Formula	Symmetry	Case	Functional	r2SCAN superconducting transition temperature at a doping of 0.05 holes per atom [K]	Tc (anisotropic, r2SCAN, 0.05 holes/atom) [K]	EPC constant λ at a p-type doping level of 0.05 holes/atom (r2SCAN)	ω_log (r2SCAN, 0.05 holes/atom) [meV]
scandium carbide (Sc4C3)	I-43d	carriers: holes, per-atom: 0.05	r2SCAN meta-GGA	0.0	0.0	0.22	29.9